Simulation summary

Formula  Symmetry  Theory  Remark  Mixing enthalpy with respect to Fm3̄m Ba₂MnWO₆ and Fm3̄m Sr₂MnWO₆ [meV atom⁻¹]
BaSrMnWO6  F-43m  WC  doubtful: it includes the strain energy of another functional's geometry  4.917